DFT results

crystal  space group  system  functional  remark  result
gaseous AlMe(NHMe)  -  name: methyl(methylamido)aluminium  B2GP-PLYP-D3(BJ)//ωB97X-D3(BJ)  not checked against measurements  vertical ionization energy 7.14 eV; adiabatic ionization energy 6.27 eV; vertical electron affinity 0.53 eV; adiabatic electron affinity 0.88 eV; anion vertical detachment energy 1.14 eV
bare AlN(10-10)  -  surface Al atom (bonded to 3 N, and to O of the adsorbate; 0.1 Å above the adsorbate-free surface's top heavy atom; one of 2 alike) beside reacted H2O2 (split into O2 (on Al) and 2 × H (on N)), coverage 1.08 per nm²  r²SCAN+rVV10  other products may be lower  shortest bond length Al-N 1.86 Å; longest bond length Al-N 1.93 Å; bond length Al-O (to the adsorbate) 1.77 Å
H-terminated Si(110) except at the reaction site  -  reaction GeH3C4H9(g) → GeH2C4H9* + H* (dissociative adsorption) at two bonded surface atoms (bare Si and bare Si), periodic surface cell, 1.25 nm²  transition-state theory on HSE06-D3(BJ)//r²SCAN+rVV10  r2SCAN+rVV10 missed its lab check on barriers  log10 of the rate constant of crossing the barrier in s⁻¹ (from the adsorbed state, 400 °C) 9.1; log10 of the rate constant of crossing the barrier in s⁻¹ (from the adsorbed state, 600 °C) 10.0; log10 of the rate constant of crossing the barrier in s⁻¹ (from the adsorbed state, 800 °C) 10.5; log10 of the rate constant of crossing the barrier in s⁻¹ (from the adsorbed state, 1000 °C) 10.9
aqueous cleavage of the Ge-Ge bond of GeH3-GeH3 (a cluster model of germanium) by F⁻  -  1 M etchant, +3 explicit H2O, direct reaction, no adduct formed  r²SCAN-D4/SMD//B3LYP-D4  this method missed its lab check; the change with temperature is unreliable; ωB97M-V's barriers for Ge and SiGe are far above those from measured etch rates  log10 of the Eyring rate per bond in s⁻¹ (80 °C, 1 mol/L of etchant) -9.2
bare MgO(100) slab  -  etch step *MgBr + HBr(g) → *MgBr-Br + H (on 1 O) (HBr splitting its H-Br bond; once the site has reacted with 1 HBr), supercell cross-section 1.41 nm²  r²SCAN+rVV10  not checked against measurements; a barrierless path may exist; a lower path may exist; the product isn't quite the equation's  reverse barrier (from an intermediate) 0.91 eV
am-SiO2 with a surface OH concentration of 4.1 per nm²  -  surface O atom (bonded to Si, and to Si of the adsorbate; 0.5 Å below the adsorbate-free surface's top heavy atom; one of 3 alike) beside the adsorbed product of the step O-H* + (O)2SiCl2* → (O)3SiCl* + HCl (earlier: SiCl4 binds at O-H and loses Cl as HCl, then the grafted group loses Cl as HCl to another O-H), adsorbed at a surface density of 0.69 × 10¹⁴ per cm²  r²SCAN+rVV10  one small patch, and a learned potential made the glass; the surface is metastable, as it has a lower form; the product may have lower forms  bond length O-Si 1.65 Å; bond length O-Si (to the adsorbate) 1.64 Å
3C-SiC  F-43m  Cd on C's site  DFT (r2SCAN)  the spin is unsure  unpaired electrons (charge +4) 0.0; unpaired electrons (charge +3) 1; local moment on the Cd atom (charge +3, in its PAW sphere) 0.05 μB
individual Fe atom on a free-standing 1H-TaS2 monolayer in which O occupies one S site of the upper S plane  -  -  rev-vdW-DF2  the same calculation in r2SCAN+rVV10 missed its lab check  binding energy (at its deepest site, against the free atom, positive if bound) 4.57 eV; energy relative to bulk Fe (at its deepest site) 0.47 eV; energy relative to an adatom on the pristine sheet (at its deepest site) -0.24 eV
amorphous In-Ga-Zn oxide (In:Ga:Zn = 5:1:3)  -  O atom (bonded to 1 In and 3 Zn at 1.96 to 2.20 Å), defect-free, quenched sample 4  r²SCAN with semicore states  such values missed their lab check; a learned potential made the glass; the sign means little, as η is near 1  quadrupole coupling C_Q of ¹⁷O -2.16 MHz
zinc-blende SiGe  F-43m  vacancy of Ge next to a vacancy of Si, an ordered alloy, charge +1, spin 1/2, about Cs symmetry, nucleus: Si with 4 Ge at 2.39 to 2.43 Å, 3.92 Å from the atom with the most spin, mean of 2 alike  hybrid DFT (HSE06)  -  net spin on the atom (in its Voronoi cell) 0.007 electrons; net s spin on the atom (in its PAW sphere) 0.001 electrons; net p spin on the atom (in its PAW sphere) 0.002 electrons
the reactant complex of the gas-phase reaction HfI4 + Si(OOH)(OSiH3)3 → Hf(OOSi(OSiH3)3)I3 + HI  -  singlet; second reactant: a molecular model of a hydroperoxide; surface modeled: silica  ωB97M-V//ωB97X-D3(BJ)  not checked against measurements  enthalpy at 298 K relative to the separated reactants -85.7 kJ/mol
Ge-doped InGaZnO4 (R3m, 25% of Ga sites substituted, 3.1×10²¹ cm⁻³)  -  layered Ga/Zn ordering, periodically repeated neutral impurities, r2SCAN lattice of the pure host crystal, spin-orbit coupling not included  HSE06 on r²SCAN geometries  not checked against measurements; the Fermi level is uncertain  Fermi level above the conduction band edge 2.076 eV
Ga2O3 glass  -  one He atom, bottleneck of one cell, ring = 5 Ga + 5 O, d(bottleneck center–nearest atom) = 1.52 Å in the unperturbed host, guest–host d_min = 1.98 Å for He···O  PBE0-D3(BJ) on r²SCAN+rVV10 geometries  not checked against measurements; a learned potential made the glass  barrier to permeation (highest point of the easiest path through the glass, relative to the free gas) 1.78 eV; barrier to diffusion (highest point of the easiest path through the glass, relative to the lowest site) 1.67 eV
bare W(110) surface  -  reaction [C2H3O2]* + Mo(CO)6 → [C2H3O2]Mo(CO)5* + CO at a full inhibitor layer of acetic acid (bound by AcOH → C2H3O2* + ½ H2; 7.4 per nm²), less one molecule per cell,, supercell area 1.48 nm², p_gas = 10 Pa  transition-state theory on optB88-vdW//r²SCAN+rVV10  not checked against measurements; a lower path may exist; with estimated vibrations  log10 of the net rate per site in s⁻¹, ignoring competing reactions (150 °C) -20.8; log10 of the net rate per site in s⁻¹, ignoring competing reactions (250 °C) -17.3; log10 of the net rate per site in s⁻¹, ignoring competing reactions (350 °C) -14.9
the gas-phase dissociative ionization e⁻ + SiH2(CF3) → SiH2⁺ + CF3 + 2 e⁻  -  -  PBE0-D3(BJ)//ωB97X-D3(BJ)  not checked against measurements  thermochemical threshold energy at 0 K 11.62 eV
polar orthorhombic (Pca21) HfO2 with Fe on 12.5% of the cation sites and compensating vacancies on 3.12% of the O sites  -  stress-free, one quasi-random Hf28Fe4O62 cell, lowest unconstrained path found for polarization reversal in 32 formula units  HSE06 on r²SCAN+rVV10 geometries  not checked against measurements; the saddle is unconfirmed  switching barrier 63.9 meV per formula unit